At the LAK with a full core hole on r2SCAN geometries level, an O atom (neighbours Ga at 1.85 Å (which has 4 O), Ga at 1.85 Å (4 O), In at 2.26 Å (5 O); 2.37 Å from the defect) at an O vacancy (charge +2; the missing O was bonded to 2 Ga and 1 Zn; nearest metals Ga at 2.1 Å, Ga at 2.7 Å, Zn at 2.7 Å, Ga at 3.4 Å and Zn at 3.9 Å) in melt-quenched amorphous InGaZnO4 (quench rate 270 K/ps) (remark: such values missed their lab check; a learned potential made the glass) shows an O K-edge NEXAFS onset shift referenced to the same atom without the defect of 0.12 eV and a ΔE_centroid (O K-edge XAS, relative to the same atom without the defect) of 0.14 eV.